bare W(110), WCl5 adsorbed on a full inhibitor layer of butanethiol (bound by BuSH → C4H9* + S* + ½ H2; 2.7 per nm²), less one molecule per cell,, 1.48 nm² cell, gas at 10 Pa by transition-state theory on rev-vdW-DF2//r2SCAN+rVV10 (remark: not checked against measurements; with estimated vibrations) → log10 of the equilibrium fractional coverage by the intact molecule at 400 °C, ignoring reactions 0.0
gas-phase dissociative electron attachment e⁻ + Ta(NtBu)(NEtMe) → Ta(NtBu) + NEtMe⁻ by PBE0-D3(BJ)//ωB97X-D3(BJ) (remark: not checked against measurements) → thermochemical threshold Eth(0 K) 3.19 eV
gas-phase dissociation SnMe(CF3) → Sn(CF3) + CH3 by r2SCAN-D4//ωB97X-D3(BJ) (remark: not checked against measurements) → BDE at 0 K 2.23 eV
4H-silicon carbide in P6_3mc, #186, substitutional rhodium on the carbon site (Rh_C), lattice site of multiplicity 2 and Wyckoff letter a, bonded to 4 Si, bond lengths averaging 1.89 Å by DFT-r2SCAN (remark: this charge state isn't settled) → Bader charge on Rh for defect charge state q = +1 -1.89 e, Bader charge on Rh for defect charge state q = -1 -1.85 e
amorphous Ta2O5 surface with an OH density of 4.7 nm⁻², reaction O-H* + Ru(EtCp)2 → O-Ru(EtCp)* + EtCpH (Ru(EtCp)2 = bis(ethylcyclopentadienyl)ruthenium) at a full inhibitor layer of (dimethylamino)trimethylsilane (bound by SiMe3(NMe2) + H* → SiC3H9* + C2H7N; 3.9 per nm²), less one molecule per cell,, A = 1.27 nm², P = 10 Pa by transition-state theory on r2SCAN+rVV10 (remark: not checked against measurements; crowded by its periodic images; one patch of a glass that a learned potential made; the slab has a lower form; with estimated vibrations) → log10 of the net turnover frequency in s⁻¹ at 150 °C, neglecting competing reactions -25.0, log10 of the net turnover frequency in s⁻¹ at 250 °C, neglecting competing reactions -20.6, log10 of the net turnover frequency in s⁻¹ at 350 °C, neglecting competing reactions -17.7
freestanding (001)-oriented antipolar Pbca ZrO2 thin film with a thickness of 6 cation layers, Miller indices referred to a 10.1 × 5.3 × 5.1 Å cell, under +1.5% biaxial strain, clean surfaces by LDA on r2SCAN+rVV10 geometries (remark: not checked against measurements) → surface energy (mean of both faces, relative to the equally strained crystal) 1.83 J/m^2, relative energy (unstrained monoclinic P21/c bulk taken as zero) 593.6 meV per cation, relative energy of the identically strained bulk counterpart (unstrained monoclinic P21/c bulk taken as zero) 73.8 meV per cation, magnitude of the vacuum-level offset between the two faces 0.00 eV
molybdenum (Mo) in Im-3m, #229, Pt substituting for Mo at the (112) coherent twin boundary by PBEsol on r2SCAN geometries (remark: not checked against measurements) → ΔE_seg (site adjacent to the fault plane, nearest position, negative = segregation favored) -0.574 eV, segregation energy at the lowest-energy site near the fault (negative = bound) -0.618 eV
gaseous Si(OH)2(OEt)2, name: diethoxydihydroxysilane by ωB97M-V without VV10//ωB97X-D3(BJ) → molecular dipole moment 0.35 D